Task: estimate the r²SCAN result for AcNi2As2 (P4/nmm).
Answer: formation energy -0.86 eV/atom

Q: What does r²SCAN+U give for rhombohedral Mn2ScNbO6 (R3)?
A: The magnetic moment is 0.00 μB/atom.